First-principles data

Compound; Space group; Theory; Result
orthorhombic NaH4I; Immm, orthorhombic; r²SCAN+rVV10; m_e* 0.70 m_0
orthorhombic LiInTeS4; Imma, orthorhombic; r²SCAN; "electron density-of-states effective mass 0.53 m_0; electron effective density of states (Nc) at room temperature 9.7e+18 cm^-3; energy offset of the second conduction band from the first 0.87 eV; effective mass of holes 0.95 m_0; effective hole mass for density of states calculations 1.6 m_0; effective valence band density of states (300 K) 4.9e+19 cm^-3"